Calculated properties

cubic intermetallic MgHfIrZn [F-43m, no. 216] / PET-OMAD-S (machine-learned potential) / K0 139 GPa